When trigonal V<sub>3</sub>Si<sub>5</sub>C<sub>8</sub> (P3m1, No. 156) is calculated with PBEsol, the DOS near E<sub>F</sub> (about ±0.4 eV) is 0.390 states/eV per atom, the spin polarisation in the vicinity of the Fermi level is 11.32 % and the maximum site-projected spin moment is 0.616 Bohr magnetons. When orthorhombic CuSe<sub>2</sub>F (C222<sub>1</sub>, No. 20) is calculated with SevenNet-0 (machine-learned potential) (remark: doubtful: it relaxed to a cell whose proportions differ from the given one's by over 8%; without LO-TO splitting), the highest Γ-point phonon frequency is 353 cm-1.